{"formula": "Cs2O", "sg": "Fm-3m", "case": "(310)-oriented surface", "xc": "r2SCAN", "remark": "perhaps lowered by a distortion", "surface energy [J/m2]": 0.15}
{"formula": "alpha-MoSi2", "sg": "I4/mmm", "case": "(101)-oriented surface", "xc": "r2SCAN", "surface energy [J/m2]": 2.34}